{"compound": "dissociation of adsorbed N2H4 into NH2NH* and H* on Ir(211) bearing 1.6 hexafluoroacetylacetonate per nm²", "system": "1.82 nm² cell, hfac: hexafluoroacetylacetonate", "method": "r²SCAN+rVV10//rev-vdW-DF2", "remark": "the same calculation in rev-vdW-DF2 missed its lab check on clean surfaces' barriers; any barrier to entering the layer is left out", "transition-state energy relative to the gas-phase reactant [eV]": -1.95}
{"compound": "reaction Ti(N(CH3)2)4* → Ti(CH3NCH2)(N(CH3)2)3* + H* on Si/Ti-terminated C54-TiSi2(131) (axes a < b < c)", "method": "RPBE//rev-vdW-DF2", "transition-state energy relative to the gas-phase reactant [eV]": 1.21}